Q: What does r2SCAN meta-GGA give for LuO2Rb [R-3m]?
A: The computed VBM–CBM gap is 3.8 eV.

In experiments on AlN (wurtzite, P63mc), the band gap is 6.2 eV (298 K).
Q: What does HSE06 hybrid DFT give for AlN [Pm-3n]?
A: The computed VBM–CBM gap is 4.0 eV.